{"formula": "amorphous InGaZnO4 with a low mass density of 5.24 g cm⁻³", "case": "O atom (neighbours Ga at 1.84 Å (which has 4 O), Ga at 1.88 Å (4 O), In at 2.24 Å (6 O); 3.07 Å from the defect) at an O vacancy holding one H (charge -1; as H on metal; the missing O was bonded to 1 In and 2 Zn; nearest metals Zn at 1.9 Å, In at 2.4 Å, Zn at 2.8 Å, Ga at 3.2 Å and Ga at 3.4 Å)", "xc": "r2SCAN ΔSCF", "remark": "not checked against measurements; a learned potential made the glass; metals trap two of the electrons, and in HSE06 such forms are almost never as stable as charge +1; without the cell's charged background, about 0.2 eV higher per unit of positive charge", "core-level O 1s binding-energy shift (relative to its element's mean in the defect-free film) [eV]": 0.34}